formula  system  method  remark  result
(101) surface of α-cristobalite SiO2 with 4.9 fluorine atoms per square nanometer  etch step (*O)2SiF2 + ClF3(g) → (*O)SiF3 + *OClF2 (ClF3 breaking the Si-O back bond; once the site has reacted with 1 HF), 1.63 nm² cell  transition-state theory on HSE06-D3(BJ)//r²SCAN+rVV10  r2SCAN+rVV10 missed its lab check on barriers; a lower path may exist  log10 of the rate of crossing the barrier in s⁻¹ (from the gas at 1 Torr, per free site, 25 °C) -12.9; log10 of the rate of crossing the barrier in s⁻¹ (from the gas at 1 Torr, per free site, 250 °C) -7.3; log10 of the rate of crossing the barrier in s⁻¹ (from the gas at 1 Torr, per free site, 600 °C) -4.0; log10 of the rate constant of crossing the barrier in s⁻¹ (from the adsorbed state, 25 °C) -5.6; log10 of the rate constant of crossing the barrier in s⁻¹ (from the adsorbed state, 250 °C) 1.5; log10 of the rate constant of crossing the barrier in s⁻¹ (from the adsorbed state, 600 °C) 5.3
Si(100) (2×1) dimer surface, one OH and one H per dimer, OH on the same-side atom of successive dimers  reaction O-H* + GaMe3 → O-GaMe2* + CH4 (first ligand exchange), 1.18 nm² cell  transition-state theory on RPBE//r²SCAN+rVV10  r2SCAN+rVV10 missed its lab check on barriers  log10 of the rate of crossing the barrier in s⁻¹ (from the gas at 1 Torr, per free site, 100 °C) -9.8; log10 of the rate of crossing the barrier in s⁻¹ (from the gas at 1 Torr, per free site, 200 °C) -7.7; log10 of the rate of crossing the barrier in s⁻¹ (from the gas at 1 Torr, per free site, 300 °C) -6.3; log10 of the rate of crossing the barrier in s⁻¹ (from the gas at 1 Torr, per free site, 400 °C) -5.3